KSnFI2 (P2_1/m), +3% (001) biaxial strain, out-of-plane dimension fixed by GW (G₀W₀@r²SCAN) → calculated band gap 4.05 eV
Mg2Cd3S4Se (R3m), -1.5% biaxial strain parallel to (10-10) by PBEsol+D3(BJ) → calculated band gap 1.05 eV